{"formula": "ordered In0.75Ga0.25Te0.5Se0.5", "sg": "C2", "case": "(100) facet, 4.1 Å thin film", "xc": "DFT (r2SCAN)", "calculated band-gap energy [eV]": 1.67}
{"formula": "KLaHf2O6", "sg": "I-42m", "case": "(100) facet, 5.7 Å thin film", "xc": "DFT (PBE)", "electron affinity (EA) [eV]": 1.09}
{"formula": "V6Ni16Si7", "sg": "Fm-3m", "case": "Ge substituting for Si (site 2 of 2), 1 in 7", "xc": "DFT (PBE)", "substitutional energy [eV]": 1.08}
{"formula": "TaCo2Al", "sg": "P4/mmm", "case": "(110) facet, 3.9 Å thin film", "xc": "DFT (PBEsol)", "⟨d_NN⟩ [Å]": 2.454, "vertical distance between the film's topmost and bottommost nuclei [Å]": 2.253, "minimum nearest-neighbour distance [Å]": 2.435}
{"formula": "LaCu2Ge2", "sg": "I4/mmm", "case": "(100) facet, 8.5 Å thin film", "xc": "DFT (PBEsol)", "average DOS within approximately ±0.2 eV of the Fermi level [states/eV per atom]": 0.523}
{"formula": "LaYCuO4", "sg": "I4mm", "xc": "DFT (PBEsol)", "unit cell dimension a [Å]": 3.891, "unit-cell parameter c [Å]": 12.06}
{"formula": "CsCl-type SiCo", "sg": "Pm-3m", "case": "(110) facet, 17.7 Å thin film", "xc": "WC", "average DOS within approximately ±0.2 eV of the Fermi level [states/eV per atom]": 0.712, "spin polarization near the Fermi level [%]": -30.06, "largest local spin magnetic moment μ_spin [μ_B]": 0.585}
{"formula": "LiZn", "case": "(111) film, about 14 Å thick, with Pd for the outermost Li", "xc": "DFT (PBE)", "workfunction [eV]": 4.58}